Computed values

When MnSi4 (Im-3m) is calculated with r2SCAN (remark: doubtful; without LO-TO splitting), the highest zone-center phonon is 524 cm-1.
We ran SevenNet-l3i5 (machine-learned potential) on MgHfN2 (R-3m) (at 2.5 GPa) (remark: without LO-TO splitting) and found that its highest zone-center phonon is 646 cm-1.
When ordered PbSe0.8Te0.2 (R-3m) (at a pressure of 6 GPa) is calculated with PET-MAD-S 1.6 (machine-learned potential) (remark: without LO-TO splitting), the highest zone-center phonon is 176 cm-1.
When Mg4RhAg (P4/mmm) (at 1.5 GPa) is calculated with HSE06 (remark: without LO-TO splitting), the highest zone-center phonon is 347 cm-1.